{"compound": "bare Ru(0001) versus amorphous Si3N4 with 4.3 NH2 and 4.3 NH per nm²", "system": "initial uptake of tetrakis(dimethylamido)titanium after the inhibitor (dimethylamino)trimethylsilane (100 Pa; a layer with a one-molecule gap in each cell wherever it stays), precursor pressure of 10 Pa", "method": "transition-state theory on r²SCAN+rVV10 (no better than guessing on published processes)", "remark": "this method missed its lab check on sticking probabilities; first steps on ideal surfaces, not a film's selectivity; one patch of a glass that a learned potential made; the slab has a lower form; this approach missed its lab check on selectivity; uptake on Ru(0001) may be too high", "lg of the substrate-to-substrate uptake rate ratio, Ru(0001) divided by Si3N4, T = 150 °C": 3.3, "lg of the substrate-to-substrate uptake rate ratio, Ru(0001) divided by Si3N4, T = 250 °C": 4.2, "lg of the substrate-to-substrate uptake rate ratio, Ru(0001) divided by Si3N4, T = 350 °C": 4.8}